1T-HfSe<sub>2</sub>, temperature: 300, doping: 20 by a constant relaxation time in r2SCAN with spin-orbit coupling → thermopower at 300 K for electron doping of 10²⁰ cm⁻³ within the constant scattering time approximation -193 uV/K, S (p-type, 10²⁰ cm⁻³, 300 K, constant τ) 120 uV/K